formula, space group, theory, result
Al1 Mg1 Sr2, P4mm, SevenNet-0 (machine-learned potential), shear modulus (Hill average) 7.03 GPa; Young's modulus (Hill average) 18.30 GPa; elastic constant C11 23.46 GPa; elastic constant C12 13.61 GPa; elastic constant C13 8.47 GPa; elastic constant C33 29.67 GPa
Ir2O3, R-3c, MACE-MPA-0 (machine-learned potential), shear modulus (Hill average) 38.20 GPa; Young's modulus (Hill average) 109.4 GPa; elastic constant C11 345.3 GPa; elastic constant C12 283.5 GPa; elastic constant C13 250.6 GPa; elastic constant C33 252.8 GPa
Ga1 Hf2 N1, P6_3/mmc, PET-OMAD-S (machine-learned potential), shear modulus (Hill average) 86.87 GPa; Young's modulus (Hill average) 218.8 GPa; elastic constant C11 256.7 GPa; elastic constant C12 89.49 GPa; elastic constant C13 109.3 GPa; elastic constant C33 234.1 GPa
Br5 Cs2 I1 Zr1, I4mm, SevenNet-l3i5 (machine-learned potential), shear modulus (Hill average) 3.98 GPa; Young's modulus (Hill average) 10.39 GPa; elastic constant C11 14.88 GPa; elastic constant C12 5.01 GPa; elastic constant C13 6.74 GPa; elastic constant C33 12.74 GPa
Br6 Na2 Sn1 Sr1, R3, MACE-MPA-0 (machine-learned potential), shear modulus (Hill average) 7.10 GPa; Young's modulus (Hill average) 18.90 GPa; elastic constant C11 28.92 GPa; elastic constant C12 15.06 GPa; elastic constant C13 14.50 GPa; elastic constant C33 23.07 GPa
Al1 Cu1 I4, I-4, DFT (PBEsol), shear modulus (Hill average) 7.19 GPa; Young's modulus (Hill average) 17.10 GPa; elastic constant C11 14.99 GPa; elastic constant C12 1.46 GPa; elastic constant C13 9.19 GPa
Al3 Cu4 Ru1, P3m1, MACE-MPA-0 (machine-learned potential), shear modulus (Hill average) 45.01 GPa; Young's modulus (Hill average) 120.3 GPa; elastic constant C11 179.2 GPa; elastic constant C12 94.99 GPa; elastic constant C13 84.52 GPa; elastic constant C33 216.2 GPa
In4 P4 Se1 Zn1, R3m, PET-OMat-S (machine-learned potential), shear modulus (Hill average) 29.00 GPa; Young's modulus (Hill average) 74.31 GPa; elastic constant C11 101.7 GPa; elastic constant C12 37.46 GPa; elastic constant C13 30.36 GPa; elastic constant C33 109.3 GPa